DFT results

We ran DFT (r2SCAN) on tetragonal ordered Sr₀.₈Ba₀.₂S in I4/mmm (on the lattice of Sr4PbS5) and found that its mean NN distance is 2.972 Å and its average distance from the Ba site to its 6 nearest neighbors is 3.048 Å.
We ran PET-MAD-S 1.6 (machine-learned potential) on orthorhombic Cu₃TaS₂Te₂ in Cmm2 (+3% uniaxial strain along [010]) and found that its volume is 24.0 Å^3/atom.
We ran DFT-PBEsol on Al4PAs3 in P-4m2 (+3% biaxial strain in the (001) plane) and found that its volume is 22.9 Å^3/atom.
When cubic Pd-Al compound PdAl₂ in Fm3̄m is calculated with HSE12, the mean density of states in a window of roughly ±0.2 eV centred on EF is 0.311 states/eV per atom and the avg. Fermi velocity vF is 13.14 10⁵ m/s.
We ran hybrid DFT (HSE06) on monoclinic magnesium lead sulfide MgPb₃S₄ in C2/m (remark: without LO-TO splitting) and found that its ω_max(Γ) is 262 cm^-1.
When orthorhombic KNbO₃ (+3.38% shear strain between [001] and [100]) is calculated with DFT (LDA), the average ε∞ is 5.313 and the direction-averaged n(0) is 2.305. Experimentally, unstrained KNbO3 (Amm2) has an electronic permittivity of 4.5 (single crystal, at 1060 nm, square of refractive index at 1.06 um) and a refractive index of 2.3.
We ran HSEsol on FeGaSn in F-43m (remark: not the ground state; doubtful) and found that its theoretical band gap is 0.00 eV.
We ran DFT (LDA) on SnGe5 in P-4m2 and found that its theoretical band gap is 0.00 eV.